Simulation summary

With RPBE on r2SCAN geometries, we obtain for W on Au's site at the top of the slip by 1/6[11-2] on (111) in Au [Fm-3m] (remark: not checked against measurements) an E_seg at the site nearest the fault plane, negative for binding of 0.138 eV and a minimum segregation energy among sites near the fault, negative if attractive of 0.009 eV.
Calculations on a surface Mg atom (bonded to 5 O; 2.2 Å below the adsorbate-free surface's top heavy atom) beside intact adsorbed ZrCl4 on bare MgO(100) (coverage 0.71 per nm²) with HSE06 ΔSCF on r2SCAN+rVV10 geometries (remark: its lab check passed, but had no case like this; a bond of the surface opens) yield a Mg 2p3/2 BE shift from the substrate signal of 0.49 eV.
Calculations on a substitutional Au atom next to a substitutional C atom (Au_Si–C_Si) in Si (elemental silicon) (net magnetization 1 μB (q = 0), 2 μB (q = -1)) with DD-r2SCAN (remark: the spin is unsure; from an extrapolated curve; such barriers missed their lab check, and real ones can be far lower) yield a classical thermal barrier for hole capture from the 1D configuration-coordinate model, starting charge state -1 of 0.63 eV.
Calculations on yttrium-doped wurtzite Al0.67Sc0.33N (8.33% of cation sites) ((0001) film, in-plane biaxial strain -1%, a single quasi-random Al28Sc16Y4N48 configuration) with r2SCAN (remark: not checked against measurements) yield a √(C33^D/ρ) of 8.47 km/s.